First-principles data

We ran r2SCAN meta-GGA on Sb migration along the Σ5 (310)[001] symmetric tilt grain boundary in fcc Cu (remark: this method missed its lab check) and found that its energy of the substitutional Sb above the most stable state of Sb there is 0.00 eV, its energy of the pair of substitutional Sb and a vacancy on Cu sites above the most stable state of Sb there is 0.27 eV and its energy of the Sb interstitial or interstitialcy above the most stable state of Sb there is 0.29 eV.